[r²SCAN] KNaS (space group Pnma): mean atomic volume = 25 Å^3/atom
[r²SCAN] Au3BaSb (space group P4/nmm): shear modulus μ = 21 GPa, Young's modulus (Y) = 57 GPa
[r2SCAN with independent particles and r2SCANh's gap, at long wavelengths] SrZn2N2 (space group P-3m1), gap: own, wavelength: 589, thickness: 500: zero-frequency IPA refractive index n(0) = 2.56, Δn(ω→0) in the IPA = 0.018
[r²SCAN] Ag3SbO4 (space group P-3m1): net magnetic moment μ = 0.0 μB/atom
[HSE] SrRa3N2F2 (space group Cm): theoretical direct band gap = 1.81 eV
[the RPA on the bulk modulus (on r2SCAN's orbitals)] Ni2YSi2 (space group I4/mmm): bulk modulus in the random-phase approximation = 144.8 GPa
[r²SCAN] (310)-oriented AlNi2O4 surface (space group Fd-3m): γ_surf = 1.5 J m-2
[r²SCAN] (101)-oriented MoScSi surface (space group Pnma): work function = 3.6 eV
[r²SCAN] BaAl2H8 (space group P4/mnc): average E_des (full H2 desorption) = 0.62 eV per molecule, theoretical weight loss on complete H2 release = 4.05 %
[GGA-PBEsol] Rh2MgSm2 (space group Immm): E_g (PBEsol, f bands excluded, Hubbard-I valence) = 0.0 eV
[r2SCAN+rVV10] AlCu2BS4 (space group I-4): compression modulus = 107 GPa
[r²SCAN] (01-12)-oriented Ir2Ge3 surface (space group R-3c): work function = 4.5 eV
[r²SCAN] TaGa5Sc3O14 (space group P321): heat of formation = -2.6 eV per atom
[r²SCAN] sodium hexafluoroarsenate (NaAsF6) (space group Fm-3m): shear modulus μ = 11 GPa, Young's modulus (Y) = 28 GPa
[HSE] Os2Sn3 (space group P-4c2): mean atomic volume = 19 Å^3/atom
[HSE] ordered Hg0.25Zn0.75Te (space group Pmn2_1): theoretical direct band gap = 1.58 eV, theoretical band gap in the presence of spin-orbit coupling = 1.28 eV